{"compound": "N7 Ti2 W3 Zr2", "space_group": "R3m, rhombohedral", "method": "r²SCAN", "density of states within about 0.4 eV of the Fermi level [states/eV per atom]": 0.437}
{"compound": "Gd1 Te2", "space_group": "P4/nmm, tetragonal", "system": "-1% strain applied along the [001] axis", "method": "HSE", "calculated band gap [eV]": 0.00}
{"compound": "C2 Si1 Ti1", "space_group": "P63mc, hexagonal", "system": "-0.75% strain applied along the [11-20] axis", "method": "LDA", "calculated band gap [eV]": 1.05}
{"compound": "Rb2CuPo2", "space_group": "Ibam", "method": "optB88-vdW", "volume [Å³ per atom]": 39.7}